Calculated properties

SiSSe [C2/m], As substituting for S, 10% As / optB86b-vdW / net spin moment of the cell: 1 μB / largest spin moment on one atom: 0.333 μB
Ga3In4Sb7 [Cm, no. 8], Zn(In) (site 1 of 4), sublattice concentration 1/12 / r²SCAN / lattice constant a: 7.770 Å / lattice constant b: 4.488 Å / lattice constant c: 25.83 Å / mean distance from the doped site to its 4 nearest neighbours: 2.623 Å / change in volume per atom: -1.549 %
SnGeTe3, sheet / MS1 / work function: 5.0 eV
Au2InZr3 [P4/mmm, no. 123], Ti(Zr) (next to 4 Au, 4 In and 4 Zr), sublattice concentration 1/12 / HSE / density of states within about 0.4 eV of the Fermi level: 0.737 states/eV per atom
Hf2S8VZr [P2/m, no. 10], P(S) (next to 2 Hf and 1 V), sublattice concentration 1/16 / vdW-DF-cx / density of states within about 0.4 eV of the Fermi level: 0.211 states/eV per atom / spin polarisation near the Fermi level: 61.11 % / net spin moment of the cell: 1.004 μB / largest spin moment on one atom: 1.101 μB
AlGa2N4Y [Pmm2, no. 25], neutral V(Ga), 32-atom supercell, referenced to the pure elements / MACE-MPA-0 (machine-learned potential) / defect formation energy: 5.4 eV
AgAuRhY [Pmmm, no. 47], Li(Ag), sublattice concentration 1/8 / PET-OMat-S (machine-learned potential) / substitution energy: -0.2 eV
Fe2Co2Ni [R3m], (11-20) surface, 6.2 Å film / r²SCAN / work function: 4.1 eV